formula	space group	functional	remark	result
ZnCr(BO3)2	R-3	r2SCAN+rVV10	-	maximum on-site magnetic moment 1.77 μB; magnetization 0.27 T; lowest energy among non-FM spin configurations, referenced to FM 11 meV per magnetic atom
WTi$_{15}$O$_{32}$	#69	r2SCANh	the magnetic order is undecided	maximum on-site magnetic moment 0.60 μB; magnetization 0.05 T